Computed values

At the r2SCAN meta-GGA level, an O atom (bonded to 1 In, 1 Ga and 2 Zn at 1.86 to 2.23 Å) in amorphous In-Ga-Zn-O (In:Ga:Zn = 1:1:4) (defect-free, quenched sample 3) (remark: such values missed their lab check; a learned potential made the glass) shows a ¹⁷O QCC (C_Q) of 3.61 MHz and an asymmetry parameter η of the electric field gradient tensor of 0.30.
According to r2SCAN+rVV10, a loss peak (mostly the O-H stretch of OH bonded to Si; the higher in wavenumber of 2 such) in the infrared difference spectrum (after less before, reacting groups only, field normal to the surface, 20 cm-1 line width) of the step O-SiH2I* + H2O → O-SiH2(OH)* + HI (earlier: SiH2I2 binds at O-H and loses I as HI) on low-cristobalite SiO2(101) (single-silanol coverage: 4.9 nm⁻²) (1.6 nm² cell) (remark: not checked against measurements; the product may have lower forms) has an IR intensity loss per cell (equivalent single line of the same peak height) of 38 km/mol.
According to HISS, a substitutional Mg atom in diamond cubic Si (net spin 3 μB at charge +1 and 2 μB at charge 0) (remark: the spin is unsure; from an extrapolated curve; such barriers missed their lab check, and real ones can be far lower) has a height of the crossing point above the initial-state minimum in the configuration coordinate diagram, electron capture at q = +1 of 1.02 eV.
According to transition-state theory on r2SCAN+rVV10, the reaction O-H* + hexyne → O-(hexyne·H)* (hexyne = 3-hexyne) on Cu2O(100) model of the Cu native oxide, with 5.6 bridging OH sites per nm² (1.43 nm² cell, gas at 10 Pa) (remark: this method missed its lab check on sticking probabilities; a lower path may exist) has a base-10 logarithm of the per-site net rate in s⁻¹ at 150 °C, assuming no competing reactions of -6.9, a base-10 logarithm of the per-site net rate in s⁻¹ at 250 °C, assuming no competing reactions of -5.9, a base-10 logarithm of the per-site net rate in s⁻¹ at 350 °C, assuming no competing reactions of -5.1 and a base-10 logarithm of the per-site net rate in s⁻¹ at 450 °C, assuming no competing reactions of -4.6.
According to r2SCAN meta-GGA, Zr on In's site in ZnInGaO4 (space group R3m) (ordered model, charge +1) has a distance of the zirconium atom from its nominal lattice position of 0.21 angstrom.
According to HSE06 + transition-state theory with a kT/h prefactor, O-vacancy defect near the interface of an amorphous HfO2 film on amorphous In3GaZn2O8 (2.0 Å into the amorphous In3GaZn2O8 from interface 2, total charge +1, reaction: H in the O vacancy → the vacancy + H on a nearby anion) (remark: one path at one site in one model; may include a change elsewhere in the stack; not checked against measurements) has a log₁₀ of the forward reaction rate (s⁻¹) including zero-point energy at 125 °C of -4.4, a log₁₀ of the forward reaction rate (s⁻¹) including zero-point energy at 400 °C of 2.9, a zero-point-corrected log10 of the reverse reaction rate in s⁻¹ at 125 °C of 0.7 and a zero-point-corrected log10 of the reverse reaction rate in s⁻¹ at 400 °C of 5.9.
According to one-shot HSE06 on r2SCAN+rVV10 orbitals and geometries, a freestanding (-101)-oriented monoclinic Hf0.5Zr0.5O2 (P21/c) thin film with a thickness of 8 cation layers (Hf and Zr in alternate planes, with 3 H2O taken up on each face per 35 Å² cell) (remark: not checked against measurements; sensitive to the arrangement of H) has an ionization energy shift with respect to the bare film (referenced to the bulk band edge, average of both faces) of -0.36 eV.
At the ωB97M-V//ωB97X-D3(BJ) level, the gas-phase dissociation 1,3-C4H6 → C2H3 + C2H3 (parent molecule: 1,3-butadiene) (remark: not checked against measurements) shows an energy required to break the bond at T = 0 K of 4.93 eV.
According to r2SCAN meta-GGA, an O atom (neighbours Ga at 1.92 Å (which has 5 O), In at 2.22 Å (6 O), In at 2.32 Å (6 O), In at 2.39 Å (5 O); 2.55 Å from the defect) at interstitial H (charge 0; as H on metal; nearest metals Ga at 1.9 Å, Zn at 2.6 Å, Ga at 2.7 Å, Ga at 2.8 Å and In at 2.9 Å) in amorphous In-Ga-Zn-O (In:Ga:Zn = 2:1:1) (remark: a learned potential made the glass; this form is never the stable one in HSE06) has an atomic s spin population ρs in the PAW sphere of 0.001 electrons and a p-orbital spin population in the atom's PAW sphere of 0.031 electrons.
At the r2SCAN+rVV10 level, t-Hf0.5Zr0.5O2:Sr (P42/nmc) with 3.12% Sr on the cation sublattice and 1.56% charge-compensating V_O on the O sublattice (clamped to the polar phase's (001) plane at 0% biaxial strain, in its own lowest orientation, one quasi-random Zr16Hf15SrO63 cell) (remark: not checked against measurements; the tetragonal cell is distorted, and is tetragonal only on average) shows an average high-frequency dielectric constant ε∞ of 4.84.
According to DD-RSH-CAM, interstitial Ar in ZrSiO4 (space group I41/amd) (remark: the guest may have taken a host atom's site; this charge state isn't settled) has an Ar–Zr nearest-neighbour bond length for charge +2 of 2.53 angstrom.
At the r2SCAN+rVV10 level, pseudomorphic Re/Ta(110) shows a lower principal misfit strain (positive if stretched) (against its own hcp (0001)) of -2.2 %, a higher principal misfit strain (positive if stretched) (against its own hcp (0001)) of 19.7 % and a biaxial misfit strain relative to bcc (110) at equal atomic volume (tensile positive) of 7.0 %.